Calculated properties

RPBE on r2SCAN geometries gives In on Al's site in TiAl3 in I4/mmm (the lowest of the inequivalent sites) (remark: not checked against measurements) a defect formation energy of dissolved In, chemical potentials fixed by bulk In and bulk Al of 0.86 eV.
r2SCAN+rVV10 on rescaled r2SCAN geometries gives O trapped at a vacancy in Hf in P63/mmc (O next to 5 Hf, including the vacancy's formation, O taken from O2 gas) (remark: not checked against measurements; a site further from the vacancy may bind it more) an energy of solution ΔE_sol (ZPE not included) of -3.55 eV and a ΔE_sol (with r2SCAN ZPE correction) of -3.52 eV.
rev-vdW-DF2 on r2SCAN+rVV10 geometries gives one Ar atom in borosilicate glass with four B to 15 Si (modelled as Si30B8O72) (at one cell's lowest site, centred 3.39 Å from the nearest atom of the undisturbed glass, closest contact Ar to O 3.41 Å) (remark: not checked against measurements; the glass is a bond-switching model) an insertion energy (from the gas phase, negative when bound) of -0.27 eV.
PBEsol on r2SCAN geometries gives the point defect Si_Mo in Mo2N (dimolybdenum nitride) in I41/amd, tetragonal (remark: not checked against measurements; the host's order may not be its lowest; the perfect host can distort, which makes this less sure; may not be converged with the cell's size) a defect formation energy of dissolved Si, chemical potentials fixed by bulk Si and bulk Mo of 0.45 eV.
RPBE on rescaled r2SCAN geometries gives the point defect S_i in Mo (molybdenum) in Im-3m, cubic (preferred site, S with 6 Mo nearest neighbors, H2S as S source and H2 as by-product) (remark: not checked against measurements) an energy of solution ΔE_sol (ZPE not included) of 4.18 eV and a ΔE_sol (with r2SCAN ZPE correction) of 4.13 eV.
rev-vdW-DF2 on r2SCAN+rVV10 geometries predicts that one HF molecule in amorphous sp²-BN (lowest-energy interstitial site of one cell, centre 2.79 Å from the nearest pristine host atom, shortest contact with the host H···N 1.75 Å) (remark: not checked against measurements; the glass is a bond-switching model; for the intact gas, which may also react with the glass) has an insertion energy (from the gas phase, negative when bound) of -0.60 eV.
optB86b-vdW on r2SCAN geometries gives the point defect Ru_Al in V2AlC (vanadium aluminum carbide) in P63/mmc, hexagonal (remark: not checked against measurements) a defect formation energy of dissolved Ru, chemical potentials fixed by bulk Ru and bulk Al of 0.66 eV.
r2SCAN+rVV10 gives one Cl2 molecule in amorphous-phase SiO2 (lowest-energy interstitial site of one cell, centre 3.09 Å from the nearest pristine host atom, shortest contact with the host Cl···O 3.11 Å) (remark: not checked against measurements; a learned potential made the glass) an insertion energy (from the gas phase, negative when bound) of -0.63 eV and a zero-point energy correction to the solution energy of 0.02 eV.
PBEsol on r2SCAN geometries predicts that the point defect Cu_Ru in Ru1 Ti1 in Pm-3m, cubic (element-rich limits at μi = μi(pure element) or where a vacancy formation energy reaches zero, other compounds neglected) (remark: not checked against measurements) has a solution energy of Cu under Ru-rich conditions, relative to bulk Cu of 1.60 eV and a solution energy of Cu under Ti-rich conditions, relative to bulk Cu of 0.09 eV.
r²SCAN gives the point defect O_i in Ir (iridium) in Fm-3m, cubic (energetically preferred site, O with 4 neighboring Ir, referenced to O2 gas) (remark: this method missed its lab check on heats of solution) an energy of solution ΔE_sol (ZPE not included) of 2.23 eV and a heat of solution with zero-point correction of 2.30 eV.
PBEsol on rescaled r2SCAN geometries predicts that C trapped at a vacancy of Sc in Al3Sc in Pm-3m (C next to 4 Al and 1 Sc, including the vacancy's formation, C taken from diamond, removed Sc referred to the pure element) (remark: not checked against measurements; a site further from the vacancy may bind it more) has an energy of solution ΔE_sol (ZPE not included) of 3.75 eV.
r2SCAN on r2SCAN+rVV10 geometries predicts that one Kr atom in amorphous organosilicate dielectric (SiCOH) with a CH2 bridge fraction of 0.25 (model composition Si32C16O48H32) (lowest-energy interstitial site of one cell, centre 3.05 Å from the nearest pristine host atom, shortest contact with the host Kr···H 3.11 Å) (remark: not checked against measurements; the glass is a bond-switching model) has an insertion energy (from the gas phase, negative when bound) of -0.10 eV.
DD-PBE0 on r2SCAN geometries gives interstitial Cu in a-SiN:H with 20 at.% H (charge -1, Fermi level at the gap centre, ⟨lowest-energy site⟩ averaged over the simulation cells) (remark: not checked against measurements; the glass is a bond-switching model; the guest binds to a flaw of the glass in some cells) a solution energy relative to a free copper atom of -1.24 eV.
PBE0-D3(BJ) on r2SCAN+rVV10 geometries gives one CO2 molecule in C96H54 model of a-C:H at 36 at% H (lowest-energy interstitial site of one cell, centre 2.69 Å from the nearest pristine host atom, shortest contact with the host O···H 2.46 Å) (remark: not checked against measurements; the glass is a bond-switching model; for the intact gas, which may also react with the glass) an insertion energy (from the gas phase, negative when bound) of -0.38 eV.
r2SCAN+rVV10 predicts that one NO molecule in organosilicate glass (SiCOH) with one methyl group to three Si (modelled as Si30C10O55H30) (at one cell's lowest site, centred 2.65 Å from the nearest atom of the undisturbed glass, closest contact O to H 2.68 Å) (remark: not checked against measurements; the glass is a bond-switching model; the search can miss sites where the gas takes an electron or reacts) has an insertion energy (from the gas phase, negative when bound) of -0.31 eV and a zero-point energy correction to the solution energy of 0.02 eV.
PBEsol on r2SCAN geometries predicts that Pd on Si's site in TiSi2 in Fddd (remark: not checked against measurements) has a defect formation energy of dissolved Pd, chemical potentials fixed by bulk Pd and bulk Si of 1.30 eV.
PBEsol on rescaled r2SCAN geometries predicts that O bound to the Al vacancy in AuAl2 (purple plague) in Fm-3m, cubic (O adjacent to 3 Al, after one lattice Au hops into the Al vacancy, counting the cost of creating the vacancy, O2 gas as O source, pure Al as sink for the removed atom) (remark: not checked against measurements) has an energy of solution ΔE_sol (ZPE not included) of -0.87 eV and a ΔE_sol (with r2SCAN ZPE correction) of -0.84 eV.
PBEsol on r2SCAN geometries gives the point defect Ag_W in WSi2 (tungsten disilicide) in I4/mmm, tetragonal (remark: not checked against measurements; may not be converged with the cell's size) a defect formation energy of dissolved Ag, chemical potentials fixed by bulk Ag and bulk W of 3.78 eV.
r²SCAN gives the point defect H_i in Nb2N (diniobium nitride) in P-31m, trigonal (most favorable position, H surrounded by 6 Nb and 2 N atoms, with respect to H in gaseous H2) (remark: not checked against measurements) an energy of solution ΔE_sol (ZPE not included) of -0.06 eV and a heat of solution with zero-point correction of -0.05 eV.
RPBE on r2SCAN geometries gives the point defect Pt_i in TiN (titanium nitride) in Fm-3m, cubic (remark: not checked against measurements; it pushes an atom of N off its site) a dissolution energy of Pt, referenced to bulk Pt of 10.22 eV.
r²SCAN predicts that an extra Ge atom in amorphous W2N (relaxed from the largest voids, mean over sites) (remark: not checked against measurements; a learned potential made the glass; the glass settled further at some sites) has a dissolution energy relative to bulk Ge of 0.73 eV.
PBE0-D3(BJ) on r2SCAN+rVV10 geometries gives one NH3 molecule in amorphous organosilicate dielectric (SiCOH) averaging 0.67 methyl groups per silicon atom (simulated as Si27C18O45H54) (lowest-energy interstitial site of one cell, centre 2.29 Å from the nearest pristine host atom, shortest contact with the host N···Si 2.03 Å) (remark: not checked against measurements; the glass is a bond-switching model) an insertion energy (from the gas phase, negative when bound) of -0.47 eV.
r2SCAN+rVV10 on rescaled r2SCAN geometries predicts that N trapped at a vacancy of Si in IrSi in Pnma (N next to 4 Ir, host Ir displaced off the lattice sites, including the vacancy's formation, N taken from NH3 with release of H2, removed Si referred to the pure element) (remark: not checked against measurements) has an energy of solution ΔE_sol (ZPE not included) of 5.20 eV and a ΔE_sol (with r2SCAN ZPE correction) of 4.79 eV.
r2SCAN on r2SCAN+rVV10 geometries gives one CO molecule in amorphous Si4O5N2 (at one cell's lowest site, centred 3.12 Å from the nearest atom of the undisturbed glass, closest contact O to O 2.99 Å) (remark: not checked against measurements; a learned potential made the glass; for the intact gas, which may also react with the glass) an insertion energy (from the gas phase, negative when bound) of -0.07 eV.
RPBE on rescaled r2SCAN geometries gives the point defect O_i in Os (osmium) in P63/mmc, hexagonal (energetically preferred site, O with 4 neighboring Os, referenced to O2 gas) (remark: the same calculation in r2SCAN missed its lab check on heats of solution) an energy of solution ΔE_sol (ZPE not included) of 2.89 eV and a ΔE_sol (with r2SCAN ZPE correction) of 2.98 eV.
PBEsol on r2SCAN geometries gives copper interstitial in amorphous GeO2 (charge +2, Fermi level at the gap centre, ⟨lowest-energy site⟩ averaged over the simulation cells) (remark: not checked against measurements; a learned potential made the glass) a dissolution energy relative to bulk Cu of 1.46 eV and a solution energy relative to a free copper atom of -2.61 eV.
RPBE on r2SCAN geometries predicts that the point defect Cu_N in Ti2N (dititanium nitride) in P42/mnm, tetragonal (remark: not checked against measurements) has a solution energy of Cu relative to bulk Cu and N2 of 6.40 eV.
PBEsol on r2SCAN geometries gives an extra Mo atom in amorphous Nb2O5 (charge +5, Fermi level at mid-gap, mean over cells' lowest sites) (remark: not checked against measurements; a learned potential made the glass) a dissolution energy relative to bulk Mo of -4.10 eV and a solution energy relative to a free molybdenum atom of -11.22 eV.
PBEsol on r2SCAN geometries gives molybdenum interstitial in amorphous Ga2O3 (charge +4, Fermi level at the gap centre, ⟨lowest-energy site⟩ averaged over the simulation cells) (remark: not checked against measurements; a learned potential made the glass) a dissolution energy relative to bulk Mo of -1.95 eV and a solution energy relative to a free molybdenum atom of -9.07 eV.
DD-PBE0 on r2SCAN geometries gives an extra Sb atom in amorphous Al2O3 (charge -1, Fermi level at mid-gap, mean over cells' lowest sites) (remark: not checked against measurements; a learned potential made the glass) a solution energy relative to a free antimony atom of 2.07 eV.
RPBE on rescaled r2SCAN geometries predicts that the Cl–vacancy complex in Ru (ruthenium) in P63/mmc, hexagonal (chlorine uptake from gaseous Cl2 at a site bordered by 9 Ru, counting the cost of creating the vacancy) (remark: not checked against measurements) has an energy of solution ΔE_sol (ZPE not included) of 3.84 eV and a ΔE_sol (with r2SCAN ZPE correction) of 3.86 eV.
optB86b-vdW on r2SCAN geometries predicts that the point defect Cu_Zr in Zr (zirconium) in P63/mmc, hexagonal (remark: not checked against measurements) has a dissolution energy of Cu, referenced to bulk Cu of 0.38 eV.